Computed values

Crystal; Symmetry; System; Functional; Remark; Result
the gas-phase abstraction SnCl2 + SiH3 → SnCl + SiH3Cl; -; -; transition-state theory with Eckart tunneling on CCSD(T)//ωB97X-D3(BJ); "this method's rates of abstraction were about tenfold off measurements; overstated, as the saddle lies below the reactants; its basis overbinds saddles with such heavy atoms, so the barrier is probably too low"; "log10 of the rate constant in cm³ molecule⁻¹ s⁻¹ (100 °C, high-pressure limit) -10.1; log10 of the rate constant in cm³ molecule⁻¹ s⁻¹ (200 °C, high-pressure limit) -10.8; log10 of the rate constant in cm³ molecule⁻¹ s⁻¹ (300 °C, high-pressure limit) -11.2; log10 of the rate constant in cm³ molecule⁻¹ s⁻¹ (400 °C, high-pressure limit) -11.5"
reaction Me-amd* → CH3NC(CH3)NCH2* + H* on Rh(111); -; Me-amd: N,N'-dimethylacetamidinate; optB88-vdW//rev-vdW-DF2; the same calculation in rev-vdW-DF2 missed its lab check; activation barrier from the adsorbed reactant 0.59 eV
reaction Ti(N(CH3)2)3(Cp)* → Ti(N(CH3)2)2(Cp)* + N(CH3)2* on Si-terminated C54-TiSi2(111); -; -; harmonic transition-state theory on RPBE//rev-vdW-DF2; the reactant is unbound in this method, so this means little; "log10 of the forward rate constant in s⁻¹ (200 °C) 6.1; log10 of the forward rate constant in s⁻¹ (300 °C) 7.3; log10 of the forward rate constant in s⁻¹ (400 °C) 8.1"
C-decorated asymmetric Σ75 (3 -4 0)/(2 -11 10) GB (52.2°) in fcc Ir; -; lowest arrangement found, 3.61 solute atoms per nm²; DFT (PBEsol); not checked against measurements; segregation energy from its most stable site in bulk Ir (negative if bound) (mean per solute atom) -1.81 eV
Si_Hf defect at the head-to-tail 90° (011) domain wall in Pca21 HfO2; -; a twin that exchanges b and c, by the operation (a,c,b), charge 0, defect at (0, 0, 0) of the non-polar parent's cell, one defect per 74 Å² of wall; r2SCAN on r2SCAN+rVV10 geometries; not checked against measurements; size of its energy difference between the two domains 0.001 eV
alpha-aluminium oxide; -; complex of a Ge substitutional on Al and the Al vacancy, charge -1, spin 1/2, about C1 symmetry, nucleus: O with 3 Al at 1.77 to 1.84 Å, 2.7 Å from the atom with the most spin; r2SCAN on HSE06 geometries; in a test radical the isotropic part was over 25% off the all-electron value; "isotropic ¹⁷O hyperfine coupling a -6.17 MHz; axial ¹⁷O hyperfine coupling b (A∥ = a + 2b) -6.51 MHz"
dimerized Si0.5Ge0.5(100)-(2×1) with all dimer atoms singly capped by hydrogen; -; etch step (*Si)2(*SiH)Ge(OH) + H2O(g) → (*Si)(*SiH)Ge(OH)2 + *SiH (H2O breaking the Ge-Si back bond), at the Ge that starts bonded to O at 1.81, Si at 2.40, Si at 2.42 and Si at 2.46 Å, whose 2.42 Å bond breaks, 1.22 nm² cell; rev-vdW-DF2//r2SCAN+rVV10; "not checked against measurements; one random arrangement of the alloy"; "adsorption energy before reaction (negative if bound) -0.45 eV; reaction energy (from the separated reactants to the product) 0.30 eV"
amorphous In2O3; -; "In atom (bonded to 6 O; 3.26 Å from the defect) at interstitial H (charge -1; as H on metal; nearest metals In at 1.8 Å, In at 2.0 Å, In at 2.8 Å, In at 3.2 Å and In at 3.3 Å)"; DFT (r2SCAN); "such values missed their lab check, which had only other elements; a learned potential made the glass; usually not the lowest form at this charge"; "quadrupole coupling C_Q of ¹¹⁵In 201 MHz; field-gradient asymmetry η 0.28"
amorphous InGaZnO4 cooled from the melt at 3 K/ps; -; "O atom (bonded to 1 In, 1 Ga and 1 Zn; 2.86 Å from the defect) at an O vacancy (charge 0; the missing O was bonded to 3 In; nearest metals In at 1.9 Å, In at 2.0 Å, In at 2.1 Å, Zn at 2.9 Å and Ga at 3.4 Å)"; DFT (r2SCAN); "not checked against measurements; a learned potential made the glass; with the core hole its sign may differ"; "initial-state O 1s binding-energy shift (relative to its element's mean in the defect-free film) -0.40 eV; initial-state O 1s binding-energy shift (relative to the same atom without the defect) 0.00 eV"
Ti-doped polar orthorhombic HfO2 (Pca2₁) with Ti on 6.25% of cation sites; -; stress-free, one quasi-random Hf30Ti2O64 cell, uniform polarization reversal through the tetragonal structure; DFT-LDA; not checked against measurements; "switching barrier 76.5 meV per formula unit; energy of the reversed state relative to the start, with the dopants left in place 1.9 meV per formula unit; spontaneous polarization (half the charge switched along c) 57.6 μC/cm²"
the gas-phase reaction BHI2 → BI2 + H; -; -; RPBE//PBE0-D3(BJ); not checked against measurements; reaction enthalpy at 298 K 390.7 kJ/mol
gas-phase reaction Al(CH3)ClI → AlCl + CH3I; -; -; CCSD(T)//PBE0-D3(BJ); the same calculation in ωB97M-V missed its lab check on main-group barriers; activation enthalpy at 298 K (one step) 392.4 kJ/mol
a shorted capacitor of tetragonal (P4mm) BaTiO3 (001) between TiC(001) electrodes; -; 16 cation planes thick, ending in TiO2 below and BaO above, rock-salt TiC strained to fit the film, abrupt single-domain model; PBEsol on r2SCAN+rVV10 geometries; "not checked against measurements; the electrode is strained by up to 8.2%; a band edge may be pinned at the Fermi level; sensitive to the k-mesh; carriers spilled into the film in r2SCAN+rVV10, so barriers and fields reflect a pinned band edge, not the interface; such voltages were far off in lab checks, mostly with the wrong sign"; built-in voltage (top electron barrier minus bottom, at zero displacement field) -0.24 V
4H-SiC; P63mc; Zr on Si's site, in its lowest form at each charge; DD-r2SCAN; not checked against measurements; "relaxation volume (charge 0) 10.7 Å³; slope of the formation energy with tensile biaxial strain in the (001) plane (charge 0) -336 meV/%; slope of the formation energy with tensile strain under uniaxial stress along [100] (charge 0) -134 meV/%"
one As atom replacing one Al atom 5.4 Å under the Al-terminated (110) face of Al3Ti; -; -; rev-vdW-DF2; -; "height of As above the clean surface's top atoms -5.35 Å; displacement of As from the lattice site 0.01 Å; distance from As to the nearest Al 2.73 Å; distance from As to the nearest Ti 2.80 Å; Bader charge of As -1.53 e; largest displacement of a host atom 0.11 Å"
a-SiO2 with OH coverage of 4.1 nm⁻²; -; "N atom (in C4H12N2Sn; bonded to 2 C and Sn; accepting an H bond from O) of the adsorbed product of the step O-H* + O-Sn(NMe2)3* → (O)2Sn(NMe2)2* + HNMe2 (earlier: Sn(NMe2)4 binds at O-H and loses NMe2 as HNMe2), coverage 0.69 per nm²"; PBEsol ΔSCF on r2SCAN+rVV10 geometries; "its lab check passed, but had no case like this; one small patch, and a learned potential made the glass; the surface is metastable, as it has a lower form; the product may have lower forms"; core-level N 1s binding energy (from the vacuum level of the adsorbate-free surface, calibrated to one measured line) 405.06 eV
Co substituting for Ru at the Σ5 (310)[001] symmetric tilt grain boundary in RuAl with the CsCl structure; -; most stable site, one solute atom per 0.84 nm²; DFT (r2SCAN); -; "shortest Co-Al distance from the solute 2.38 Å; shortest Co-Ru distance from the solute 2.50 Å; Bader charge of the Co solute -0.23 e; Hirshfeld magnetic moment of the Co solute 1.87 μB; Voronoi volume of the Co solute 15.5 Å³"
gas-phase dissociation MeNH2⁺ → CH2NH2⁺ + H; -; parent molecule: methylamine; ωB97M-V//ωB97X-D3(BJ); not checked against measurements; dissociation energy at 0 K 1.21 eV
cubic cobalt disilicide; Fm-3m, #225; freestanding (111) thin film (t = 1.84 nm), 18 atomic layers, both faces Si-terminated and cut 0.77 Å above the next Co layer, with 8.2 N atoms/nm² adsorbed in an ordered layer on the top face, 300 K, current along [1-21]; DFT (r2SCAN); "not checked against measurements; the adsorbed layer is unstable against desorbing as molecules"; "ballistic conductance per width (Fermi level shifted by -0.2 eV) 16.2 G₀/nm; ballistic conductance per width (Fermi level shifted by -0.1 eV) 15.5 G₀/nm; ballistic conductance per width (Fermi level shifted by +0.1 eV) 15.0 G₀/nm; ballistic conductance per width (Fermi level shifted by +0.2 eV) 13.8 G₀/nm"
cyclo[C(CHCH3)CHCHCHCHCH](ads) + O(ads) → cyclo[C(CHCH2)CHCHCHCHCH](ads) + OH(ads) on Mo(321); -; -; rev-vdW-DF2; this method missed its lab check; activation barrier from the separately adsorbed reactants 1.26 eV
gas-phase reaction Si(CH3)3(N(C(CH3)(NCH3))(CH3)) → HMe-amd + Si(CH2)(CH3)2; -; HMe-amd: N,N'-dimethylacetamidine; RPBE//PBE0-D3(BJ); not checked against measurements; reaction enthalpy at 298 K 198.4 kJ/mol
amorphous In-Ga-Zn oxide (In:Ga:Zn = 1:3:2); -; O atom (neighbours Ga at 1.81 Å (which has 4 O), Zn at 2.01 Å (4 O), In at 2.17 Å (6 O)), defect-free, quenched sample 1, 1 eV broadening, energy scale calibrated to ZnO's measured peak; r2SCAN with half a core hole; "such values missed their lab check; a learned potential made the glass"; "onset of the O K-edge absorption (where the cross-section reaches 0.25 Mb) 531.31 eV; centroid of the O K-edge absorption (over 528 to 548 eV) 539.01 eV; peak energy of the O K-edge absorption (1st of 3 peaks) 533.6 eV; peak energy of the O K-edge absorption (2nd of 3 peaks) 535.9 eV; peak energy of the O K-edge absorption (3rd of 3 peaks) 540.6 eV"
W-site Al in free-standing 2H-WS2 single layer; -; -; hybrid DFT (HSE06); a charge is only barely stable; "highest stable charge 1 e; lowest stable charge -2 e"
cubic nickel monoaluminide; Pm-3m, #221; freestanding (100) thin film (t = 0.72 nm), 5 atomic layers, both faces Al-terminated, with 6.1 N atoms/nm² adsorbed in an ordered layer on the top face; RPBE on rescaled r2SCAN geometries; not checked against measurements; adsorption energy per N atom (against ½ N2, negative if bound, without zero-point energy) -0.69 eV